First-principles data

- clean Cu(100), ordered monolayer of the alkyne C10H18 (R-C≡CH → RCC* + ½ H2, R = octyl), areal density 4.51 nm⁻², 2-molecule supercell: rev-vdW-DF2 (remark: not checked against measurements) grafting energy per molecule from the vapour onto the ungrafted surface (favourable when negative) -1.62 eV, area-normalised energy of reaction between the uncoated substrate and the vapour (negative when exothermic) -7.3 eV/nm², bare-substrate work function 4.81 eV